{"formula": "Na2V3O7", "sg": "P-3", "xc": "r2SCAN+U", "hole mass parallel to the c-axis [m_0]": 34}
{"formula": "monoclinic C6H10Cu2N20", "sg": "P2_1/c", "xc": "r2SCAN+rVV10", "effective hole mass parallel to b [m_0]": 0.61}